[r2SCAN + dilute-defect thermodynamics] cubic trimolybdenum silicide [#223], Mo excess of 0.2 at.% (remark: this method missed its lab check on diffusion in compounds): effective activation energy at 300 °C of diffusion by the Mo vacancy, formation plus migration = 3.92 eV, effective activation energy at 300 °C of diffusion by the Si vacancy, formation plus migration = 6.20 eV, effective activation energy at 300 °C of diffusion by the Mo antisite-vacancy pair, formation plus migration = 5.59 eV, effective activation energy at 300 °C of diffusion by the Si antisite-vacancy pair, formation plus migration = 7.84 eV, effective activation energy at 300 °C of diffusion by the divacancy, formation plus migration = 6.16 eV, effective activation energy at 300 °C of diffusion by the Mo interstitial, formation plus migration = 7.99 eV
[r2SCAN + dilute-defect thermodynamics] tetragonal pentamolybdenum trisilicide [#140], Si excess of 0.2 at.% (remark: this method missed its lab check on diffusion in compounds; a lower path may exist): effective activation energy at 300 °C of diffusion by the Mo vacancy, formation plus migration (in the basal plane) = 5.05 eV, effective activation energy at 300 °C of diffusion by the Si vacancy, formation plus migration (in the basal plane) = 8.33 eV, effective activation energy at 300 °C of diffusion by the Mo antisite-vacancy pair, formation plus migration (in the basal plane) = 9.52 eV, effective activation energy at 300 °C of diffusion by the Si antisite-vacancy pair, formation plus migration (in the basal plane) = 4.85 eV, effective activation energy at 300 °C of diffusion by the divacancy, formation plus migration (in the basal plane) = 6.06 eV